H/Pt(111) with 1.2 H atoms nm⁻² adsorbed on the originally clean surface, in-plane supercell area: 0.80 nm2 / r2SCAN+rVV10 (remark: from a provisional projection; r2SCAN+rVV10's magnetism here may be an artefact) / average H–Pt ICOHP of added H bonded to 1 Pt -3.85 eV / mean hydrogen–platinum bond order (ICOBI) for added hydrogen bound to 1 Pt 0.65